Computed values

Within DFT (r2SCAN), a disordered solid solution of Pt$_{2}$Al$_{1.5}$In$_{1.5}$ [P-3m1] is found to have an energy of formation of -0.79 eV/atom.